Computed values

Q: What does the study of a defect (r2SCAN, against HSE06's band edges) give for interstitial F in monoclinic LaTaO4 in P21/c?
A: The interstitial E_f at E_F = E_g/2 (elemental chemical potential) is -1.87 eV.